Calculations on Hg$_2$Y$_5$Te$_2$ (Cmce) with r2SCAN+rVV10, from the Fermi surface yield a mean plasma frequency of 1.14 eV.
With r2SCAN, from the Fermi surface, we obtain for OsSc$_2$Li (Fm-3m) a mean plasma frequency of 4.36 eV.
With r2SCAN, from the Fermi surface, we obtain for Al$_3$Ti$_4$ (P6/mmm) a mean plasma frequency of 3.54 eV.
Calculations on NiCaGe$_2$ (Cmcm) with r2SCAN, from the Fermi surface yield a mean plasma frequency of 4.79 eV.
With r2SCAN, from the Fermi surface, we obtain for GaSr$_4$Si$_3$ (Pmm2) a mean plasma frequency of 2.20 eV.
Calculations on Bi$_2$Ga$_2$Sc$_5$ (Cmce) with r2SCAN+rVV10, from the Fermi surface yield a mean plasma frequency of 1.06 eV.
Calculations on PTeO$_5$ (Pnma) with r2SCAN, from the Fermi surface yield a mean plasma frequency of 2.49 eV.
With r2SCAN, from the Fermi surface, we obtain for Ta$_2$ZrN (I4/mmm) a mean plasma frequency of 4.34 eV.
Calculations on Ni$_3$LaGe$_2$ (P6$_3$/mmc) with r2SCAN, from the Fermi surface yield a mean plasma frequency of 4.65 eV.
With r2SCAN, from the Fermi surface, we obtain for Cd$_4$AgPt$_2$ (R-3m) a mean plasma frequency of 6.48 eV.
With r2SCAN+rVV10, from the Fermi surface, we obtain for Au$_3$CaGe (P4/nmm) a mean plasma frequency of 4.57 eV.
Calculations on tetragonal dichromium boride with r2SCAN, from the Fermi surface yield a mean plasma frequency of 4.18 eV.